Crystal & Symmetry & Case & Functional & Remark & Result \\
\hline
polar orthorhombic (Pca21) ZrO2 with Ce on 6.25% of the cation sites & - & coherently strained (111) film, +3% biaxial, disorder represented by one Zr30Ce2O64 quasirandom cell, single ferroelectric domain, 1-axis long, 3-axis parallel to the fluorite-referenced polarization & r2SCAN & not checked against measurements; the polar phase is strongly distorted & elastic stiffness C44 64 GPa; elastic stiffness C55 1 GPa; elastic stiffness C66 57 GPa \\
amorphous In-Ga-Zn oxide (In:Ga:Zn = 4:1:1) & - & metal with a share of the trapped electrons at an O vacancy (charge 0) & HSE06 on r2SCAN geometries & such values missed their lab check, which had only other elements; a learned potential made the glass; some sites may ionize in a larger cell; some sites aren't minima in HSE06; some sites include a lasting rearrangement of the glass & mean absolute ¹¹⁵In NQCC (C_Q) for 16 sites occupied by In 248 MHz; lower end of the range of ¹¹⁵In C_Q magnitudes at 16 indium sites 116 MHz; max abs(C_Q) for ¹¹⁵In over 16 sites where that atom is In 349 MHz; site-to-site variation in the absolute ¹¹⁵In quadrupole coupling constant C_Q (1σ, 16 indium sites) 68 MHz; 11-site mean of the magnitude of C_Q = eQV_zz/h for In-115 bound to 4 O 268 MHz; 3-site mean of the magnitude of C_Q = eQV_zz/h for In-115 bound to 5 O 203 MHz \\
NiSi & Pnma & H atoms randomly occupying interstitial sites, defect-to-lattice-site ratio 6.2:100 & PBEsol & - & root mean square deviation (RMSD) of atomic positions from the lattice sites 0.05 Å; largest principal strain against the perfect crystal at equal volume (in any cell, uncertain by up to 2 points) 1.9 %; average number of Si neighbors per interstitial atom 2; average number of Ni neighbors per interstitial atom 3 \\
a-InGaZnO (In:Ga:Zn = 1:2:1) & - & O atom (neighbours Ga at 1.86 Å (which has 3 O), Zn at 1.96 Å (4 O), In at 2.17 Å (6 O); 3.42 Å from the defect) at an O vacancy holding one H (charge 0; as H on metal; the missing O was bonded to 2 In and 1 Ga; nearest metals Zn at 1.7 Å, Ga at 1.9 Å, In at 2.4 Å, In at 2.5 Å and In at 3.8 Å) & r2SCAN & not checked against measurements; a learned potential made the glass; it may ionize in a larger cell; this form is never the stable one in HSE06 & one-third of the trace of the ¹⁷O hyperfine tensor -79.0 MHz; principal value of A(¹⁷O) with the smallest magnitude -68.0 MHz; ¹⁷O hyperfine tensor eigenvalue of second-largest magnitude -68.0 MHz; ¹⁷O hyperfine principal value (largest in magnitude) -101 MHz \\
Cu (111), bare & - & reaction Ru(EtCp)2 → Ru(EtCp)* + EtCp* (Ru(EtCp)2 = bis(ethylcyclopentadienyl)ruthenium) at a full inhibitor layer of butylamine (bound by BuNH2 → C4H10N* + ½ H2; 6.1 per nm²), less one molecule per cell,, surface cell area 1.48 nm², p = 10 Pa & transition-state theory on r2SCAN+rVV10 & not checked against measurements; from a constrained structure, not a true saddle; the inhibitors move aside, over an unknown barrier; with estimated vibrations & lg(A/s⁻¹) for the forward reaction of the adsorbed reactant, T = 250 °C 13.9; lg(k/s⁻¹) for the reaction starting from the adsorbed state, 250 °C -44.6 \\
the gas-phase dissociative electron attachment e⁻ + SiF(NCO) → Si(NCO)⁻ + F & - & - & ωB97M-V//ωB97X-D3(BJ) & not checked against measurements & reaction threshold energy from thermochemistry at 0 K 5.24 eV \\
process H2O + GeH2(OH)(GeH3) → GeH4 + GeH2(OH)2 in the aqueous phase & - & undissociated solutes at 1 mol L⁻¹ in pure water, no explicit solvent molecules & ωB97M-V/SMD//B3LYP-D4 & checked against only a few measurements & free-energy change ΔG from reactants to products at 25 °C -19.7 kJ/mol; reaction energy (electronic, no ZPE or thermal corrections) -4.1 kJ/mol \\
pair of neutral Mn and Lu atoms in vacuum & - & positive sign corresponds to δ+ on Lu, lowest electronic state obtained & scalar-relativistic r2SCAN & - & net electric dipole at a pair distance of 2.2 Å 1.17 D \\
gas-phase reaction AlH(CH3)Br → Al(CH3) + HBr & - & - & PBE0-D3(BJ) & - & ν_imag of the transition state (magnitude) 462 cm⁻¹; Al-H bond length in the transition state (breaking bond) 1.769 Å; Al-Br bond length in the transition state (breaking bond) 2.874 Å; forming Br-H bond distance at the TS 1.693 Å \\
otherwise H-terminated GaN(0001) with one Al atom substituted at the nearest equivalent top-layer site not bonded to the reaction site & - & reaction CH3* + H* → CH4(g) (recombinative desorption) at two neighbouring top atoms (Ga-CH3 and Ga-H), θ_H = 0.75 ML, cell area 1.05 nm² & transition-state theory on rev-vdW-DF2//r2SCAN+rVV10 & r2SCAN+rVV10 missed its lab check on barriers & log10 of the rate constant in s⁻¹ at 700 °C 1.2; log10 of the rate constant in s⁻¹ at 900 °C 3.2; log10 of the rate constant in s⁻¹ at 1100 °C 4.7 \\
4H-SiC(0001) with one Si–OH bond at every outermost Si atom & - & band of the rock of CH3 bonded to Si (mixed with the Si-O stretch of OH bonded to Si; the highest in wavenumber of 3 such; 4 modes per cell) at the reacting site after the step O-H* + SiMe3(NMe2) → O-SiMe3* + HNMe2, 1.0 nm² supercell & rev-vdW-DF2 & an idealized termination; the product may have lower forms & intensity-weighted average harmonic wavenumber 837 cm⁻¹ \\
a-InGaZnO (In:Ga:Zn = 1:3:6) & - & Ga atom (bonded to 4 O; 3.85 Å from the defect) at an O vacancy (charge +2; the missing O was bonded to 1 Ga and 3 Zn; nearest metals Zn at 2.2 Å, Ga at 2.5 Å, Zn at 2.6 Å, Zn at 2.7 Å and Zn at 3.4 Å) & LAK on r2SCAN geometries & such values missed their lab check; a learned potential made the glass & quadrupole interaction constant C_Q of the ⁷¹Ga nucleus 11.3 MHz \\
anosovite-type Ta3N5 & - & Cu_i & r2SCAN & - & d_min(Cu–N), q = +3 1.90 Å; d_min(Cu–N), q = +2 1.91 Å \\
HCl adsorbed on silicon (100)-(2×1) terminated with one F per dimer atom & - & 0.85 intact molecules per nm² & CCSD(T)-corrected RPA+rSE//r2SCAN+rVV10 & not checked against measurements & adsorption energy (negative if bound) -0.19 eV \\
one Ar atom on free-standing monolayer h-BN with a divacancy & - & - & RPBE-D3(0) on r2SCAN+rVV10 geometries & r2SCAN+rVV10 missed its lab check on the few such cases measured; bonds of the sheet break open; partly strain, at r2SCAN+rVV10's lattice constant & transition-state energy ETS for crossing the membrane, relative to the free gas 3.43 eV; activation energy for permeation from the physisorbed state 3.50 eV \\
MoSi2 & I4/mmm & free-standing 1.26 nm diameter [110] nanowire, 42 atoms per repeat, as Mo14Si28 & r2SCAN & this method missed its lab check on elements' work functions; magnetic here, unlike the bulk, perhaps spuriously & work function 4.35 eV \\
α-PbO2-structured TiO2 with 1 Ge replacing Ti for every 16 formula units & - & fully relaxed & PBEsol & the same calculation in r2SCAN+rVV10 missed its lab check; these methods wrongly put other TiO2 phases below rutile; the α-PbO2-type cell's phonons weren't tested & total energy referenced to the rutile polymorph -18.5 meV per formula unit \\
aqueous cleavage of the Si-O bond of SiF2-O in the ring SiF2O(SiH2O)4 (a cluster model of SiO2) by HF & - & 3 added explicit waters, c(etchant) = 1 mol/L, associative path instead of the lowest path located & r2SCAN-D4/SMD//B3LYP-D4 & this method missed its lab check & Δ‡G at 25 °C (greatest increase from the reactants or any preceding local minimum) 43.9 kJ/mol \\
polar orthorhombic (Pca21) HfO2 with Al on 12.5% of the cation sites and Ta on 12.5% of the cation sites & - & stress-free, one quasi-random Hf24Al4Ta4O64 cell & r2SCAN+rVV10 & not checked against measurements & a lattice parameter 5.274 Å; b-axis lattice constant 4.938 Å; lattice parameter c 5.009 Å \\
the reaction CHNC* → CH* + CN* on Rh(111) & - & - & rev-vdW-DF2 & not checked against measurements & ΔrE for separately adsorbed species -0.68 eV \\
an O vacancy in amorphous InGaZnO4 of low density (4.75 g/cm³) & - & 168-atom sample no. 6 & r2SCAN & a learned potential made the glass; not checked against measurements; the RPA puts such levels lower in energy & thermodynamic (+2/0) level measured downwards from the conduction band minimum, with the site optimized separately for each charge state -0.02 eV \\
rutile TiO2 with 1 Pb for Ti and 1 O vacancy in 8 formula units & - & lowest arrangement found, stress-free, space group Cm & DD-PBE0 on r2SCAN+rVV10 geometries & not checked against measurements; the rutile cell is partly reconstructed & calculated energy gap 3.43 eV \\
monoclinic HfO2 & - & Ca_Hf, charge state -2 & PBEsol & - & minimum calcium–oxygen separation r_min 2.18 Å; bond-stretching force constant k between Ca and its nearest O neighbor 5.2 eV/Å²; interatomic distance r_Ca–O (2nd nearest O) 2.19 Å; radial Ca–O force constant kr (2nd closest neighbouring O atom) 4.7 eV/Å²; separation between calcium and its 3rd closest neighbouring oxygen atom 2.25 Å; Ca–O bond-stretching force constant k (3rd closest O atom) 3.8 eV/Å² \\
Mo(110), with half a layer of O in threefold hollows (2×1) & - & surface Mo atom (bonded to O and 9 Mo, and to N of the adsorbate; 1.1 Å below the adsorbate-free surface's top heavy atom) beside adsorbed atomic N, coverage 0.89 per nm² & RPBE ΔSCF on r2SCAN+rVV10 geometries & - & Mo 3d5/2 binding energy (referenced to the Fermi level, calibrated to one measured line) 227.99 eV; Mo 3d5/2 binding energy shift relative to the substrate peak 0.09 eV \\